HSE06 hybrid DFT predicts that PdPt3S4 (space group P42/m) has a calculated widest gap near the Fermi level of 1.221 eV and a calculated gap between filled and empty levels of 1.221 eV.

GGA-PBEsol predicts that tetragonal Al1 Cl4 F4 Rb2 Sc1 (space group I4/mmm, no. 139) has a formation energy of -2.77 eV/atom.

GGA-PBEsol predicts that the (10-10) surface of TiRhP (space group P-62m) (5.4 Å film) (remark: doubtful: the cell's symmetry or starting geometry may have kept it from a lower structure) has a work function of 3.92 eV.

MGGAC predicts that the point defect Fe<sub>In</sub> in rocksalt indium monotelluride (1 of 16 replaced) has a density of states within about 0.4 eV of the Fermi level of 0.452 states/eV per atom, a spin polarisation near the Fermi level of -12.80 %, a net spin moment of the cell of 3.133 μB and a largest spin moment on one atom of 3.403 μB.

HSE06+D3(BJ) gives an isolated sheet of HfSe<sub>2</sub>Te<sub>4</sub>Zr<sub>2</sub> (space group Cm, no. 8) (1-layer) a calculated band gap of 0.27 eV.

MS0 predicts that the (100) Au<sub>2</sub>Ba<sub>5</sub>Rh surface (space group Pbam, no. 55) (9.0-Å-thick slab) (remark: doubtful: it includes the strain energy of another functional's geometry) has a surface energy of 0.25 J/m2.

EAM (force field) predicts that CoFe<sub>2</sub>Ni<sub>4</sub>Pt<sub>5</sub> (space group P1, no. 1) has a volume of 12.3 Å³/atom.

r²SCAN+D3(BJ)+SOC predicts that the (10-10) Al<sub>3</sub>RhSc<sub>3</sub>Sn<sub>2</sub> surface (space group P-62m, no. 189) (6.0-Å-thick slab) has a surface energy of 1.39 J/m2.

HSE06 hybrid DFT predicts that Ga substituting for Nb (12-fold site) in Nb3B2 (space group P4/mbm) (1 in 18) (remark: doubtful: it includes the strain energy of another functional's geometry) has a substitution energy of 0.83 eV.

r²SCAN+D3(BJ) gives the (100) ordered Mg<sub>0.2</sub>Cd<sub>0.8</sub>Se surface (space group I-4, no. 82) (9.6-Å-thick slab) an ionization energy of 5.76 eV.

HSE06 hybrid DFT gives the (010) surface of Sr2Ga2Ge (space group C2/m) (4.2 Å film) a work function of 2.79 eV.

HSE06 hybrid DFT gives a neutral Te-on-Ge antisite in Ca2SnGeTe4 (space group P2/m) (32-atom cell, from the pure elements) (remark: doubtful: it includes the strain energy of another functional's geometry) a formation energy of 1.43 eV.

HSE06 hybrid DFT gives Al<sub>2</sub>In<sub>2</sub>N<sub>5</sub>Sc (space group Cm, no. 8) a volume of 13.0 Å³/atom.

GGA-PBEsol predicts that the point defect Sb<sub>Zr</sub> in barium zirconate (space group R-3c, no. 167) (1 of 6 replaced) has a net spin moment of the cell of 1 μB and a largest spin moment on one atom of 0.214 μB.

optPBE-vdW gives the neutral point defect V<sub>Na</sub> (site 4 of 4) in FeNa<sub>4</sub>O<sub>3</sub> (space group Cc, no. 9) (32 atoms per supercell) a calculated widest gap near the Fermi level of 0.334 eV and a calculated gap between filled and empty levels of 0.023 eV.

PET-OMAD-S (machine-learned potential) predicts that the neutral point defect V<sub>Se</sub> in CdS<sub>3</sub>Se<sub>3</sub>Zn<sub>5</sub> (space group R3, no. 146) (24-atom cell, μ<sub>i</sub> = μ<sub>i</sub>(pure element)) has a formation energy of 2.73 eV.

HISS predicts that the (101) Au<sub>4</sub>NiY<sub>5</sub> surface (space group P4/mmm, no. 123) (13.8-Å-thick slab) has a density of states within about 0.2 eV of the Fermi level of 0.539 states/eV per atom.

GGA-PBEsol gives the neutral point defect Cu<sub>Ti</sub> in CrCu<sub>2</sub>S<sub>8</sub>Ti<sub>3</sub> (space group R-3m, no. 166) (28 atoms per supercell) (remark: not the ground state) a density of states within about 0.4 eV of the Fermi level of 0.394 states/eV per atom and a largest spin moment on one atom of 2.447 μB.

rVV10 predicts that the neutral point defect F<sub>i</sub> in B<sub>2</sub>F<sub>8</sub>V (space group C2/m, no. 12) (33 atoms per supercell) has a net spin moment of the cell of 8 μB and a largest spin moment on one atom of 2.358 μB.

r2SCAN meta-GGA gives the (110) surface of In2AsSb (space group I-42d) (6.7 Å film) an electron affinity of 4.40 eV.

r2SCAN meta-GGA gives a neutral Mg-on-Zn antisite (site 3 of 3) in MgPd6Zn5 (space group Cmmm) (36-atom cell, from the pure elements) a formation energy of -0.27 eV.

r2SCAN meta-GGA predicts that AsGa<sub>6</sub>NP<sub>4</sub> (space group R3, no. 146) has a formation energy of -0.43 eV/atom.

DFT-LDA predicts that the (110) surface of Y2NiF8 (space group C2/m) (5.5 Å film) has a largest spin moment on one atom of 1.675 μB.

MS1 gives the (110) magnesium tin nitride surface (space group I-42d, no. 122) (3.4-Å-thick slab) an ionization energy of 5.42 eV.